| Crystal | Symmetry | System | Functional | Remark | Result |
|---|---|---|---|---|---|
| Ti3Pt2Au2C2 | No. 166 | (0001) slab | r2SCAN meta-GGA | - | surface energy γ 0.85 J/m² |
| HoPaO4 | No. 131 | - | r2SCAN meta-GGA | - | density 10.01 g/cm3; energy relative to competing phases -161 meV/atom |
| Nb2PdSe6 | No. 9 | - | r2SCAN+rVV10 | - | mean atomic volume 22.9 A^3/atom |
| ZrSe2 | No. 194 | (10-10) slab | r2SCAN meta-GGA | - | surface energy γ 0.63 J/m² |
| Cd2Nb2O7 | Ima2 | (011) surface | r2SCAN meta-GGA | may be polar | surface energy γ 1.37 J/m² |
| Ta2Bi | P4/nmm | - | r2SCAN meta-GGA | - | bulk modulus K 57 GPa |
| Zr6Ni7Sn6 | C222 | elements: metals | r2SCAN meta-GGA | another defect is cheaper | lowest formation energy of an AB + BA antisite defect pair 3.51 eV |
| KNaSr3Ir8Si8 | No. 129 | - | r2SCAN+rVV10 | - | mean atomic volume 18.7 A^3/atom |
| K2Se2 | P-62m | - | r2SCAN+rVV10 | - | elastic shear modulus 10 GPa; modulus of elasticity 25 GPa |
| ZnInGaSnAs2P2 | No. 1 | - | a fit to the RPA's screening (on r2SCAN's bands) | - | range-separation parameter 1.20 Å⁻¹ |
| ScInTe2 | No. 166 | (0001) slab | r2SCAN+rVV10 | - | ionization potential (IP) 3.61 eV |
| RbTaNb2O8 | P2/c | - | r2SCAN meta-GGA | - | elastic shear modulus 33 GPa; modulus of elasticity 87 GPa |